HSE run on wurtzite zinc oxide (P63mc), Cu_Zn-Mg_Zn associate, charge +1, spin 1, about C1 symmetry, nucleus: Zn with 4 O at 1.95 to 2.04 Å, 3.31 Å from the atom with the most spin finished: quadrupole coupling eQVzz/h of ⁶⁷Zn = 12.3 MHz, field-gradient asymmetry η = 0.32, net spin on the atom (in its Voronoi cell) = 0.003 electrons, net s spin on the atom (in its PAW sphere) = -0.002 electrons, net p spin on the atom (in its PAW sphere) = -0.001 electrons, net d spin on the atom (in its PAW sphere) = 0.006 electrons